First-principles data

| crystal | case | functional | result |
|---|---|---|---|
| the second transition state in the aqueous cleavage of the In-As bond of In(OH)2(H2O)-AsH2 (a cluster model of InAs) by water | 4 further explicit waters, in pure water, hydrolysis; at this point: In-As breaks | B3LYP-D4/C-PCM | indium–arsenic separation along the bond to the leaving group 3.515 Å; imaginary frequency magnitude 41 cm^-1 |
| TS1 for H₃O⁺ acid hydrolysis of the In-As bond in In(OH)₂(H₂O)-AsH₂, an InAs cluster model, in water | 1 further explicit water, etchant at 1 mol/L, hydrolysis; at this point: 3 H transfers | B3LYP-D4/C-PCM | indium–arsenic separation along the bond to the leaving group 2.576 Å; imaginary frequency magnitude 1014 cm^-1 |
| the intermediate in the aqueous oxidation of the In-As bond of In(OH)2(H2O)-AsH2 (a cluster model of InAs) by H2O2 | 6 further explicit waters, etchant at 1 mol/L, multistep oxidation; at this point: with the bond whole and a new group other than water on the metal | B3LYP-D4/C-PCM | indium–arsenic separation along the bond to the leaving group 2.592 Å |